Calculated properties

According to WC, Au2Pb2BiSb (space group P-4m2) (remark: doubtful: it includes the strain energy of another functional's geometry) has an alloy formation enthalpy from the F-43m parent compounds AuPbSb and AuPbBi of 0.459 meV/atom.